Simulation summary

Sc₆AsS₄ [Cmcm] by r2SCAN -> elongation of the equilibrium shape 1.16, flatness of the equilibrium shape 1.052, share of the equilibrium shape on its main form of face 50 %, mean surface energy of the equilibrium shape 0.88 J/m², formation energy of a 5 nm particle -1.694 eV per atom, sphericity of the equilibrium shape 0.88